FePdPt2O6 in Cmmm; r²SCAN+U; K0 215 GPa
BaCaTi2N4 in P4mm; r²SCAN shifted to the HSE06 gap; ordinary index no at 589 nm (E ⊥ c) 2.91; refractive index at 589 nm for light polarized along c 2.88
Cl4 Cs1 Mn1 in C2/m; r²SCAN+U+rVV10 shifted to the HSE06 gap; theoretical optical absorption onset relative to Eg 0.14 eV; direct absorption onset at α = 10 μm⁻¹ 2.50 eV; direct optical absorption coefficient α at λ = 589 nm 0.00 per μm; ideal PCE at 0.5 μm absorber thickness (direct transitions only) 15.5 %
Sr2Ag3Zn4Al in P-4m2; r²SCAN; average net Bader charge per Sr atom 1.40 e; average net Bader charge per Ag atom -0.73 e; average net Bader charge per Zn atom -0.27 e; average net Bader charge per Al atom 0.49 e